First-principles data

According to r2SCAN meta-GGA, Cl substituting for Si at the coincidence interface of C54 TiSi2(001) with bcc Ta(110) (most stable site, one solute atom per 1.18 nm², matched at 6:15 surface cells, rotated by 10.7°, Ta strained by 1.6% and 0.2%, with a the shortest axis and c the longest) (remark: an idealized interface, with no sites tried inside the Ta) has a shortest Cl-Ta distance from the solute of 2.41 Å, a shortest Cl-Ti distance from the solute of 2.55 Å, a shortest Cl-Si distance from the solute of 2.92 Å, a Bader charge of the Cl solute of -0.86 e and a Voronoi volume of the Cl solute of 17.3 Å³.